Computed values

Experimentally, Mg0.5Zn0.5O (alloy) has a band gap of 4.5 eV (film, metastable solid solution).
Q: What does PBEsol give for a neutral Zn-site vacancy (V(Zn)) (site 1 of 2) in orthorhombic ordered Mg0.5Zn0.5O (C222, No. 21) (24-atom cell) (remark: doubtful)?
A: The calculated largest energy gap near the Fermi level is 1.863 eV.

Task: estimate the PET-OMat-S (machine-learned potential) result for rhombohedral LaYAsSb(11-20) surface (R3m, No. 160) (4.3 Å film).
Answer: surface energy per unit area 0.8 J/m^2

Task: estimate the HISS result for tetragonal BaBiS2F(100) surface (P4/nmm, No. 129) (10.3 Å film) (remark: doubtful: it includes the strain energy of another functional's geometry).
Answer: surface energy per unit area 0.6 J/m^2

Task: estimate the HSE06 result for a neutral Ru vacancy in YRuP (P-62m) (27-atom cell, from the pure elements) (remark: doubtful: it includes the strain energy of another functional's geometry).
Answer: energy of formation 1.2 eV

Q: What does HSE06+D3 give for a sheet of SiP (R-3m) (3 layers)?
A: The cleaving energy is 0.2 J/m^2.

Q: What does r2SCAN give for a neutral Li vacancy (site 3 of 6) in Li14MnCuO9 (P3) (25-atom cell, from the pure elements) (remark: doubtful: it includes the strain energy of another functional's geometry)?
A: The energy of formation is 2.1 eV.

Task: estimate the HSE06 result for tetragonal Fe5PtPd3Ni(110) surface (P4mm, No. 99) (5.6 Å film).
Answer: near-Fermi-level density of states (DOS, window half-width ≈ 0.2 eV) 0.288 states/eV per atom, spin polarisation in the vicinity of the Fermi level -26.54 % and highest spin magnetic moment among all atomic sites 3.606 Bohr magnetons

Q: What does HSE06 give for monoclinic ordered FrCl0.4I0.6 (C2/m, No. 12)?
A: The formation energy from the elements is -1.8 eV per atom.

Q: What does HSE06 give for trigonal Mg5CdSSe5 (P31m, No. 157)?
A: The calculated bandgap energy is 3.4 eV.

Q: What does r²SCAN+D3(BJ)-ATM give for a neutral Pt-site vacancy (V(Pt)) (site 2 of 4) in tetragonal Ti2Pt9Zn (P4/mmm, No. 123) (24-atom cell)?
A: The near-Fermi-level density of states (DOS, window half-width ≈ 0.4 eV) is 0.494 states/eV per atom.

Task: estimate the r2SCAN result for cubic Mo3Pt2N(001) surface (P4132, No. 213) (8.5 Å film).
Answer: surface energy per unit area 2.8 J/m^2

Task: estimate the r2SCAN result for a neutral Zr-site vacancy (V(Zr)) (next to 5 Te and 8 Zr) in monoclinic Zr2Te (C2/m, No. 12) (36-atom cell).
Answer: near-Fermi-level density of states (DOS, window half-width ≈ 0.4 eV) 0.735 states/eV per atom